DFT results

HSE06 gives a defect pair of hydrogen in an interstitial position and tungsten incorporated on the hafnium sublattice in HZO (HfZrO₄) in Pc (polar orthorhombic phase, Hf and Zr in alternate (001) planes, charge +1, spin 1, about C1 symmetry, nucleus: Zr with 7 O at 2.03 to 2.27 Å, 3.37 Å from the atom with the most spin) (remark: not checked against measurements) a C_Q(⁹¹Zr) of 21.7 MHz and an electric field gradient asymmetry parameter of 0.57.